Calculated properties

Ru4TiSiGe2 (Pmmm) by r2SCAN meta-GGA -> mean distance from Ge to its 8 nearest neighbours 2.596 Å
Ru4TiSi2Ge (Pmmm) by r2SCAN meta-GGA -> mean distance from Ge to its 8 nearest neighbours 2.573 Å